Computed values

- Sc₂ZrIn intermetallic in Pmm2, No. 25: DFT (PBEsol) bulk modulus 76 GPa
- Hf3Ti3Mo2Ga4 in C2/m: SevenNet-0 (machine-learned potential) bulk modulus 136 GPa
- BaSrCd₄N₄ (barium strontium cadmium nitride) in C2/m, No. 12: PET-OMAD-S (machine-learned potential) bulk modulus 97 GPa
- AlGa₃SiO₈ in Cm, No. 8: DFT (PBEsol) bulk modulus 177 GPa
- TaNb₅N₆ (tantalum niobium nitride) in P6̄m2, No. 187: MACE-MPA-0 (machine-learned potential) bulk modulus 348 GPa
- KPbTlBr₆ (potassium lead thallium bromide) in P312, No. 149: SevenNet-l3i5+D3(BJ) (machine-learned potential) bulk modulus 17 GPa
- AlAgSeS in P3m1, No. 156: DFT (PBEsol) bulk modulus 79 GPa
- Li₂Cd₂PAs in R3m, No. 160: SevenNet-l3i5 (machine-learned potential) bulk modulus 51 GPa